Within r2SCAN+U, Ca₃NbV₁₂O₃₂ [C2/m] is found to have a shear modulus of 44 GPa and a Young's modulus of 112 GPa. Within r2SCAN meta-GGA, wolframite-type NaScW₂O₈ (spin polarization neglected) is found to have a shear modulus of 55.4 GPa and a Young's modulus of 145 GPa. Within DFT-LDA, MgSi [P21/m] is found to have a shear modulus of 31 GPa and a Young's modulus of 80 GPa. Cu2AlBS4 [I-4] was studied in r2SCAN meta-GGA, where its shear modulus equals 50 GPa and its Young's modulus equals 129 GPa. Within r2SCAN meta-GGA, Fe₃Ni₁₂Ge [P4/mmm] is found to have a shear modulus of 103 GPa and a Young's modulus of 265 GPa. ordered Ga₀.₇₅Al₀.₂₅N [P-4m2] was studied in r2SCAN meta-GGA, where its shear modulus equals 117 GPa and its Young's modulus equals 294 GPa. Within r2SCAN meta-GGA, IrBe [Pm-3m] is found to have a shear modulus of 143 GPa and a Young's modulus of 366 GPa. Within DFT (PBEsol), Sc₃Mg₄Al [P4mm] is found to have a shear modulus of 34 GPa and a Young's modulus of 84 GPa. Within r2SCAN meta-GGA, Fe₁₄CoAl [Cmmm] is found to have a shear modulus of 79 GPa and a Young's modulus of 206 GPa. Within r2SCAN meta-GGA, Cr3RhN [Pm-3m] is found to have a shear modulus of 100 GPa and a Young's modulus of 248 GPa. Within r2SCAN+rVV10, PdThTe2 [P3m1] is found to have a shear modulus of 12 GPa and a Young's modulus of 32 GPa. Within r2SCAN meta-GGA, Fe₃Al₂Ge [P-3m1] is found to have a shear modulus of 58 GPa and a Young's modulus of 149 GPa. Within r2SCAN meta-GGA, AcMgAgP2 [P3m1] is found to have a shear modulus of 42 GPa and a Young's modulus of 106 GPa. Ga₁₀Si₂O₁₉ [Pm] was studied in r2SCAN meta-GGA, where its shear modulus equals 49 GPa and its Young's modulus equals 127 GPa. Within r2SCAN+rVV10, ScSn6Te8 [R-3] is found to have a shear modulus of 7 GPa and a Young's modulus of 18 GPa. ordered ScSe₀.₂S₀.₈ [R-3m] was studied in r2SCAN meta-GGA, where its shear modulus equals 55 GPa and its Young's modulus equals 139 GPa. TaVC₂ [R-3m] was studied in r2SCAN meta-GGA, where its shear modulus equals 223 GPa and its Young's modulus equals 533 GPa. Within r2SCAN meta-GGA, Fe6CoIn [P4/mmm] is found to have a shear modulus of 81 GPa and a Young's modulus of 208 GPa. Within r2SCAN meta-GGA, Li₃BiSiO₅ [Pna2₁] is found to have a shear modulus of 28 GPa and a Young's modulus of 74 GPa. Sc₂NbCrC₃ [C2/m] was studied in r2SCAN meta-GGA, where its shear modulus equals 108 GPa and its Young's modulus equals 261 GPa. Within DFT (PBEsol), ThRu₂B₂ [Fddd] is found to have a shear modulus of 58 GPa and a Young's modulus of 160 GPa. Within r2SCAN+rVV10, GdTe₃ [Cmcm] is found to have a shear modulus of 25 GPa and a Young's modulus of 64 GPa. AuHf₈Zr₇O₃₂ [P1] was studied in r2SCAN meta-GGA, where its shear modulus equals 107 GPa and its Young's modulus equals 275 GPa. ScHf₃Si₄ [Pmm2] was studied in r2SCAN meta-GGA, where its shear modulus equals 93 GPa and its Young's modulus equals 231 GPa.